{"formula": "O vacancy near the interface of SiO2 on Si3N4 (model 2)", "case": "site in the amorphous SiO₂ film, 3.2 Å off interface 1, CN = 2 (Si)", "xc": "HSE06", "remark": "one site in one model; shallow levels aren't counted", "stable charge state at the VBM of amorphous Si₃N₄ [e]": 2, "stable charge q with the Fermi energy at the amorphous Si₃N₄ conduction-band edge [e]": -1}